Simulation summary

the gas-phase reaction MgCp2(PMe3) → MgCp2 + PMe3
functional: r2SCAN-D4//PBE0-D3(BJ)
remark: not checked against measurements
DH_298 (bond dissociation enthalpy): 29.4 kJ mol⁻¹

gaseous GaCl2I
functional: PBE0-D3(BJ)
Ga-Cl internuclear separation (center-ligand): 2.111 Å
Ga-I internuclear separation (center-ligand): 2.443 Å
IAO partial charge of the central Ga atom: 0.65 e
Bader charge of the central Ga atom: 1.44 e

AcBbA BcCaB-stacked α-In₂Se₃ bilayer with the fourfold-coordinated sides facing inward, site letters run upward through the stack, cations lowercase and anions uppercase
functional: LDA
remark: not checked against measurements; a layer's own planes slip at some shifts, so it may keep its form only by symmetry
interlayer distance between facing atomic planes: 2.892 Å
potential step (top vacuum minus bottom vacuum): -13.7 mV
interlayer shear mode frequency in the rigid-layer approximation: 13.0 cm-1
interlayer breathing mode frequency in the rigid-layer approximation: 22.4 cm-1
avg. ESP at upper-layer atoms minus avg. ESP at lower-layer atoms: -15.4 mV

wurtzite AlN alloyed with Mg and V at 33.3% and 16.7% of the cation sites, respectively, zero stress, one Al₂₄Mg₁₆V₈N₄₈ special quasirandom structure (SQS)
functional: PBEsol
remark: the same calculation in r2SCAN+rVV10 missed its lab check; the gap is narrow, which makes responses unsure; functionals disagree widely
square of the thickness-mode electromechanical coupling factor k_t: 21.6 %

amorphous In-Ga-Zn oxide (In:Ga:Zn = 2:1:1), O atom (bonded to 1 In, 1 Ga and 1 Zn at 1.94 to 2.06 Å), defect-free, quenched sample 1
functional: r²SCAN
remark: such values missed their lab check; a learned potential made the glass
¹⁷O QCC (C_Q): 4.60 MHz
asymmetry η_Q of the quadrupole coupling tensor: 0.44

gas-phase ligand exchange SiH3N(CH3)2 + Al(CH3)3 → SiH3CH3 + Al(N(CH3)2)(CH3)2
functional: PW6B95-D3(BJ)//ωB97X-D3(BJ)
remark: not checked against measurements
enthalpy of reaction at 298 K: -49.8 kJ mol⁻¹

aqueous cleavage of the Si-O bond of SiH(OSiH3)2-OSiH3 (a cluster model of hydrogen silsesquioxane) by acid hydrolysis with H3O⁺, 3 added explicit waters, c(etchant) = 1 mol/L, along the associative path
functional: ωB97M-V/C-PCM//B3LYP-D4
remark: this method missed its lab check; probably too high, as the hydronium must stay beside the bond
largest free energy barrier at 25 °C measured from the reactants or any preceding minimum: 91.4 kJ mol⁻¹
log10 of the Eyring rate constant per bond (s⁻¹) at 25 °C and 1 M etchant: -3.2

MoO₂Cl₂/m-ZrO₂(1̄11) adsorption system, fluorinated surface with 18.0 fluorine atoms/nm², adsorbed without dissociation, 0.75/nm²
functional: ωB97M-V//r2SCAN+rVV10
remark: not checked against measurements; the surface is metastable, as it has a lower form; a bond of the surface opens
adsorption energy (negative if bound): -1.01 eV

gas-phase reaction HfCl4(NCMe) → HfCl4 + MeCN, NCMe: acetonitrile
functional: a collision-limit estimate on CCSD(T)//PBE0-D3(BJ)
remark: not checked against measurements
log10 of an upper bound on the high-pressure rate constant in s⁻¹ at 200 °C: 9.7
log10 of an upper bound on the high-pressure rate constant in s⁻¹ at 300 °C: 11.0
log10 of an upper bound on the high-pressure rate constant in s⁻¹ at 400 °C: 11.9

amorphous HfO₂ with 6.7 OH/nm², reaction O-H* + RuCpEt(CO)2 → O-Ru(C5H5)(CO)2* + C2H6 (RuCpEt(CO)2 = dicarbonyl(cyclopentadienyl)(ethyl)ruthenium), simulation cell cross-section 1.19 nm²
functional: optB88-vdW//r2SCAN+rVV10
remark: not checked against measurements; one patch of a glass that a learned potential made
reaction energy to the adsorbed products, relative to the separated reactants: -1.25 eV
reaction energy from the separated reactants to the separated products: -0.84 eV
E_des of the gaseous product: 0.41 eV

4H-SiC(0001):H (one Si–H bond per topmost Si), reaction Si-H* + Hf(NMe2)4 → Si-Hf(NMe2)3* + HNMe2 (Hf(NMe2)4 = tetrakis(dimethylamido)hafnium), simulation cell cross-section 0.98 nm²
functional: r2SCAN+rVV10
remark: not checked against measurements; on the hexagonally stacked one of this polytype's two terraces
reaction energy from the separated reactants to the separated products: 0.38 eV

P at the [11̄0]-tilt Σ3 (111) symmetric grain boundary in bcc Mo, interstitial impurity, 5.82 impurity atoms per nm²
functional: PBEsol + Landauer transport
remark: the same calculation in r2SCAN missed its lab check on pure metals' clean boundaries; the solute changed the boundary's structure; may not be converged
Δγ_GB (specific resistance change from the clean GB): 0.349 fΩ m²
area-normalized resistance: 1.12 fΩ m²
mean electron reflection probability: 58.4 %
ballistic Landauer conductance per unit area: 0.5203 ×10¹⁵ S/m²

Ca₅Hg₃ (I4/mcm, #140), r2SCAN-optimized geometry
functional: PBEsol
resistivity–mean free path product for transport along a, constant-λ approximation: 23.8 ×10⁻¹⁶ Ω m²
c-axis ρ₀λ figure of merit in the constant-mean-free-path approximation: 20.5 ×10⁻¹⁶ Ω m²
product of bulk resistivity and electron mean free path ρ_0λ (constant λ, conductivity averaged over directions): 22.5 ×10⁻¹⁶ Ω m²

amorphous SiO₂ with 4.1 OH/nm², reaction O-H* + Hf(NEtMe)4 → O-Hf(NEtMe)3* + HNEtMe (Hf(NEtMe)4 = tetrakis(ethylmethylamido)hafnium) at a full inhibitor layer of (dimethylamino)trimethylsilane (bound by SiMe3(NMe2) + H* → SiC3H9* + C2H7N; 2.8 per nm²), less one molecule per cell,, supercell area 1.45 nm², p_gas = 10 Pa
functional: transition-state theory on r2SCAN+rVV10
remark: not checked against measurements; from a constrained structure, not a true saddle; one patch of a glass that a learned potential made; the slab has a lower form; with estimated vibrations
log10(r_net / s⁻¹) per site at 150 °C, competing reactions neglected: -3.1
log10(r_net / s⁻¹) per site at 250 °C, competing reactions neglected: -4.1
log10(r_net / s⁻¹) per site at 350 °C, competing reactions neglected: -4.7

Ge (Fd-3m), interstitial Au at the coherent twin boundary on (111), charge +1, relative to its lowest site in the bulk
functional: HSE06 on r2SCAN geometries (VASP)
remark: not checked against measurements; the reference site may not be converged
relative energy of the site adjacent to 6 germanium atoms at a distance of 1.6 Å from the middle of the fault: -0.100 eV

gas-phase dissociation SiMeCl⁻ → SiMe + Cl⁻
functional: ωB97M-V//ωB97X-D3(BJ)
remark: not checked against measurements
energy change on dissociation at 0 K: 1.77 eV

O-atom transfer RuO₄(g) + CO(g) → RuO₃(g) + CO₂(g)
functional: r2SCAN-D4//ωB97X-D3(BJ)
remark: the same calculation in ωB97M-V missed its lab check on transition metals' reaction enthalpies
enthalpy of reaction at 298 K: -123.4 kJ mol⁻¹

the reaction Ta(CH3O)2* + H* → Ta(CH3O)* + CH3OH* on N-terminated ε-TaN(10-11)
functional: harmonic transition-state theory on RPBE//rev-vdW-DF2
remark: the saddle is only one stage's, and another may be higher; DFT didn't follow the whole path
log10 of the forward reaction rate per site in s⁻¹ at unit coverages and 200 °C: -12.0
log10 of the forward reaction rate per site in s⁻¹ at unit coverages and 300 °C: -7.4
log10 of the forward reaction rate per site in s⁻¹ at unit coverages and 400 °C: -4.2
log10 of the backward rate constant in site⁻¹ s⁻¹ at 300 °C and unit coverages: 6.2

amorphous ternary oxide containing gallium and zinc in a mole ratio of 1 to 2, O atom (bonded to 4 Zn; 3.82 Å from the defect) at an O vacancy holding two H (charge +2; as one H on metal and a hydroxyl; the missing O was bonded to 2 Ga and 1 Zn; nearest metals Ga at 1.8 Å, Ga at 1.9 Å, Zn at 2.3 Å, Zn at 2.7 Å and Zn at 3.6 Å)
functional: LAK on r2SCAN geometries
remark: such values missed their lab check; a learned potential made the glass; the sign means little, as η is near 1
¹⁷O QCC (C_Q): -2.69 MHz

gas-phase reaction SiH2(NH3) → SiH2 + NH3
functional: a collision-limit estimate on ωB97M(2)//PBE0-D3(BJ)
remark: not checked against measurements
log10 of an upper bound on the high-pressure rate constant in s⁻¹ at 200 °C: 4.9
log10 of an upper bound on the high-pressure rate constant in s⁻¹ at 300 °C: 7.0
log10 of an upper bound on the high-pressure rate constant in s⁻¹ at 400 °C: 8.4

PbTe (Fm3̄m, #225), 1/2[11̄0](111) slip
functional: HSE06 on r2SCAN geometries
remark: not checked against measurements; the crystal is soft or unstable, so it depends on the cell's height
γ_usf with in-plane atomic positions held fixed and relaxation along the plane normal: 408 mJ/m²

Si2N2O (Cmc21), B on Si's site next to O on N's site, charge 0, atom: Si with 2 O at 1.62 to 1.64 Å and 2 N at 1.72 Å, 1.6 Å from the defect
functional: PBEsol ΔSCF on r2SCAN geometries
remark: such values missed their lab check; the frozen core may make Si's shifts 10 to 20% too large
Si 2p XPS chemical shift relative to the defect-free host: 0.32 eV

CH₂C(CH)CH₂* dissociation into CH₂CCH₂* and CH* on the Al/Ir-terminated IrAl(110) surface
functional: harmonic transition-state theory on r2SCAN+rVV10//rev-vdW-DF2
remark: the same calculation in rev-vdW-DF2 missed its lab check on barriers
log10 k_fwd (s⁻¹) at 200 °C: 7.6
log10 k_fwd (s⁻¹) at 300 °C: 8.7
log10 k_fwd (s⁻¹) at 400 °C: 9.4
log10 of the backward rate constant in site⁻¹ s⁻¹ at 300 °C and unit coverages: 9.3

gaseous Ru(EtCp), name: (ethylcyclopentadienyl)ruthenium
functional: binary-encounter-Bethe (BEB) theory on Hartree-Fock orbitals with an ωB97M-V threshold
remark: not checked against measurements; Hartree-Fock's electronic state may differ from DFT's
peak value of the total electron ionisation cross-section Q_ion: 23.3 Å²
incident electron energy at maximum ionization cross section: 72 eV

gaseous Cu(O2CH)2, name: bis(formato)copper
functional: binary-encounter-Bethe (BEB) theory on Hartree-Fock orbitals with an ωB97M-V threshold
remark: not checked against measurements; its ionization threshold is unsure; Hartree-Fock's electronic state may differ from DFT's
total cross section for ionization by electron impact at 100 eV: 11.1 Å²
total cross section for ionization by electron impact at 200 eV: 10.0 Å²
total cross section for ionization by electron impact at 500 eV: 6.60 Å²
total cross section for ionization by electron impact at 1000 eV: 4.23 Å²

clean W(110) surface, reaction Hf(OtBu)4 → Hf(OtBu)3* + OtBu* (Hf(OtBu)4 = tetrakis(tert-butoxo)hafnium) at a full inhibitor layer of acetic acid (bound by AcOH → C2H3O2* + ½ H2; 7.4 per nm²), supercell area 1.48 nm², p_gas = 10 Pa
functional: transition-state theory on rev-vdW-DF2//r2SCAN+rVV10
remark: not checked against measurements; a surface atom is drawn up, over an unknown barrier; from a constrained structure, not a true saddle; the inhibitors move aside, over an unknown barrier; with estimated vibrations
log k (base 10, k in s⁻¹) for the surface reaction from the adsorbed state at 250 °C: -70.8

amorphous mixed oxide of indium, gallium and zinc in the atomic proportions 5:1:6, In atom (with a share of the trapped electrons; neighbours O at 2.04, 2.10 and 2.25 Å; nearest metal Zn at 2.83 Å; 1.65 Å from the defect) at an O vacancy (charge 0; the missing O was bonded to 2 In and 2 Zn; nearest metals In at 1.6 Å, Zn at 1.8 Å, Zn at 2.1 Å, In at 2.3 Å and Ga at 3.7 Å)
functional: HSE06 on r2SCAN geometries
remark: such values missed their lab check, which had only other elements; a learned potential made the glass
¹¹⁵In nuclear quadrupole coupling constant (C_Q): 337 MHz
asymmetry η_Q of the quadrupole coupling tensor: 0.73

a-Si₃N₄ with an areal density of 4.3 per nm² for NH₂ and 4.3 per nm² for NH, RuO4 adsorbed on a full inhibitor layer of benzotriazole (bound by benzotriazole + NH2* → C6H4N3* + NH3; 3.4 per nm²), less one molecule per cell,, simulation cell cross-section 1.16 nm²
functional: transition-state theory on HSE06-D3(BJ)//r2SCAN+rVV10
remark: not checked against measurements; one patch of a glass that a learned potential made; the slab has a lower form; with estimated vibrations
activation energy of non-dissociative desorption at 250 °C (Arrhenius): 0.57 eV
lg(k_des/s⁻¹), molecular desorption, T = 150 °C: 8.6
lg(k_des/s⁻¹), molecular desorption, T = 250 °C: 10.0
lg(k_des/s⁻¹), molecular desorption, T = 350 °C: 10.8

the reaction Mo(N(CH3)2)(NH3)* → Mo(NH3)* + N(CH3)2* on Mo/N-terminated β-Mo2N(001)
functional: rev-vdW-DF2
remark: this method missed its lab check
activation barrier relative to the adsorbed reactant: 0.83 eV

amorphous InGaZnO₄ quenched at 270 K/ps, O atom (bonded to 2 In, 1 Ga and 1 Zn; 3.45 Å from the defect) at an O vacancy (charge 0; the missing O was bonded to 2 In, 1 Ga and 1 Zn; nearest metals Ga at 1.6 Å, In at 1.9 Å, Zn at 2.0 Å, In at 2.3 Å and In at 3.6 Å)
functional: r²SCAN
remark: such values missed their lab check; a learned potential made the glass
¹⁷O QCC (C_Q): -0.83 MHz
asymmetry η_Q of the quadrupole coupling tensor: 0.55

organosilicate glass (SiCOH) in porous form (methyl:Si = 2:3, cell formula Si₂₇C₁₈O₄₅H₅₄), reaction Si-CH3 + H2O → Si-OH + CH4 of one molecule with one Si-CH3 bond, scission of one 1.83 Å bond chosen for its low-lying transition state, with 3 O and 1 C around the attacked silicon and 3 H and 1 Si around the leaving carbon, whose other bonds lie 110°, 110° and 112° from it
functional: r2SCAN+rVV10
remark: not checked against measurements; the glass is a bond-switching model
E(pre-reaction complex) − E(empty glass) − E(free molecule): -0.37 eV

loss of one O atom from adsorbed CCHCHCHCO to the Ni(111) surface, leaving CCHCHCHC* and O*
functional: harmonic transition-state theory on r2SCAN+rVV10//rev-vdW-DF2
remark: the same calculation in rev-vdW-DF2 missed its lab check on barriers
log10 k_fwd (s⁻¹) at 200 °C: 5.1
log10 k_fwd (s⁻¹) at 300 °C: 6.5
log10 k_fwd (s⁻¹) at 400 °C: 7.6
log10 of the backward rate constant in site⁻¹ s⁻¹ at 300 °C and unit coverages: 1.1